Calculations on SrYAgSe3 in P21/m with PBEsol yield an energy of formation of -1.5 eV per atom.
With BEEF-vdW, we obtain for IrNiCuAl in F-43m (remark: doubtful: it includes the strain energy of another functional's geometry) an energy of formation of -0.4 eV per atom.
Calculations on PdNb2TeSe5 in Cm with rev-vdW-DF2 (remark: doubtful: it includes the strain energy of another functional's geometry) yield an energy of formation of -0.6 eV per atom.
With WC, we obtain for BaSrCaRuO6 in F-43m (remark: not the ground state) an energy of formation of -2.3 eV per atom.
Calculations on CuAu2Te4 in C2/m with LDA (remark: doubtful: it includes the strain energy of another functional's geometry) yield an energy of formation of 0.0 eV per atom.
Calculations on Pd3Te4 in C2/m with SevenNet-0 (machine-learned potential) yield an energy of formation of -0.4 eV per atom.
With HSE06, we obtain for Ga2Al3AsSb4 in Cm an energy of formation of -0.3 eV per atom.
Calculations on MoRhPt in I4mm with HSE06 (remark: doubtful: it includes the strain energy of another functional's geometry) yield an energy of formation of -0.3 eV per atom.
With LDA, we obtain for Na4Ag2SbBi in Amm2 an energy of formation of -0.3 eV per atom.
With r2SCAN+D3(BJ)-ATM, we obtain for V5S4 in I4/m an energy of formation of -1.1 eV per atom.
With MACE-MPA-0 (machine-learned potential), we obtain for a free-standing 2D crystal of HfSbTe4 in C2/m (1 ML) (remark: doubtful: it includes the strain energy of another functional's geometry) an energy of formation of -0.5 eV per atom.
With r2SCAN-L, we obtain for Mn3FeZn2Al2 in Fmmm (remark: doubtful: it includes the strain energy of another functional's geometry) an energy of formation of -0.2 eV per atom.
Calculations on Pb2CdSnSe4 in R3m with HSE06 yield an energy of formation of -0.5 eV per atom.
Calculations on Cs3GaAs2 in C2/c with PET-OMat-S (machine-learned potential) yield an energy of formation of -0.4 eV per atom.
Calculations on Ti3Nb3Rh4Cu4Al2 in Fmm2 with LDA (remark: doubtful: it includes the strain energy of another functional's geometry) yield an energy of formation of -0.3 eV per atom.
Calculations on YSc2Al2N5 in C2/m with PBEsol yield an energy of formation of -1.6 eV per atom.